formula, space group, system, method, remark, result
FeHfNb, No. 74, lattice fixed to that of TaNbFe, DFT (r2SCAN), without LO-TO splitting, highest Γ-point phonon frequency 352 cm⁻¹
Br4Cl2Rb2Ti, No. 12, -, PET-MAD-S 1.6+D3(BJ) (machine-learned potential), without LO-TO splitting, highest Γ-point phonon frequency 344 cm⁻¹
ordered W2Si0.25Ge0.75, No. 89, -, DFT (PBEsol), -, D(E) averaged from about 0.4 eV below to about 0.4 eV above E_F 0.647 states/eV per atom; G_H 96.28 GPa; VRH Young's modulus 258.5 GPa; elastic constant C11 373.0 GPa; elastic constant C12 257.4 GPa; elastic constant C13 202.1 GPa
Pd3W, No. 194, lattice fixed to that of WRh3, DFT (PBEsol), -, lowest ω_opt(Γ) (< 0 if imaginary) 101.8 cm⁻¹
AsB3PSb, No. 8, -0.8% [100] uniaxial strain, hybrid DFT (HSE06), -, calculated minimum direct energy gap 1.732 eV
LuSTe3Tl2Y, No. 6, lattice fixed to that of LaYTl2Te3S, DFT (PBEsol), doubtful, static k value 23.0
Ca2Ga2S5, No. 164, -, PET-OMAD-S+D3(BJ) (machine-learned potential), -, elastic constant C44 20.74 GPa; ν_VRH 0.289
BaEu4Y, No. 123, -, DFT (PBEsol), -, heat of formation 0.04 eV per atom
Cd3Mg2O6Zn, No. 5, -, DFT (LDA), -, calculated band gap E_g 0.96 eV
Fe2La, No. 227, -, DFT (PBEsol), -, atomic volume 16.1 Å³/atom
B4GaP4Sb, No. 82, -, DFT (PBEsol), -, electron band mass 0.31 m₀
CaNbO3, No. 167, -, TPSS, -, heat of formation -2.85 eV per atom
Br5ITl2Zr, No. 107, -, TASK, -, electron band mass 1.97 m₀
ordered HgSn0.5Ge0.5P2, No. 82, -, PET-MAD-S 1.6 (machine-learned potential), -, elastic constant C44 42.50 GPa; ν_VRH 0.297; longitudinal acoustic velocity (polycrystalline average) 4.182 km s⁻¹; shear sound speed (polycrystalline) 2.246 km s⁻¹; θ_D^el 259.3 K
Nb8Ni3Ru, No. 12, -, r2SCAN+rVV10, doubtful: the cell and its end members may not have kept one structure, ΔH_mix relative to Nb2Ru (I4/mmm) and Nb2Ni (I4/mmm) 44.33 meV/atom
H2O6Sb2Zr, No. 164, -, OFR2, -, hole eff. mass (directional harmonic avg.) 2.651 m₀
CdPPt5, No. 123, -, hybrid DFT (HSE06), -, heat of formation -0.51 eV per atom
Cl6CsNaW, No. 149, -, DFT (PBEsol), -, elastic constant C44 5.91 GPa; ν_VRH 0.373; longitudinal acoustic velocity (polycrystalline average) 2.307 km s⁻¹; shear sound speed (polycrystalline) 1.039 km s⁻¹; θ_D^el 108.6 K
RaSnCl6, R-3, -, DFT (r2SCAN), -, atomic volume 27.4 Å³/atom
Al2LaPt2, No. 139, -, MACE-MPA-0 (machine-learned potential), -, heat of formation -1.13 eV per atom
Mg3PtZn2, No. 123, lattice fixed to that of Mg3PtAu2, hybrid DFT (HSE06), -, D(E) averaged from about 0.2 eV below to about 0.2 eV above E_F 0.229 states/eV per atom
Ca2HgZnS4, R3m, -, PET-MAD-S 1.6+D3(BJ) (machine-learned potential), without LO-TO splitting, highest Γ-point phonon frequency 353 cm⁻¹
ordered Mg0.4Zn0.6Se0.8Te0.2, No. 44, at a pressure of 2 GPa, DFT (PBEsol), -, lowest ω_opt(Γ) (< 0 if imaginary) 37.59 cm⁻¹; direction-averaged optical dielectric constant 6.493; directionally averaged long-wavelength refractive index 2.548
CGe3Si2, No. 44, +1% (001) biaxial strain, DFT (PBEsol), -, lowest ω_opt(Γ) (< 0 if imaginary) 91.37 cm⁻¹